{"compound": "cubic Co1 Rh1 Ti1 Zn1", "space_group": "F-43m", "method": "r²SCAN", "density of states within about 0.2 eV of the Fermi level [states/eV per atom]": 0.163, "mean Fermi velocity [10⁵ m/s]": 3.880}
{"compound": "CaTiF6", "system": "(001) film, about 8 Å thick", "method": "rev-vdW-DF2", "ionization potential [eV]": 9.69}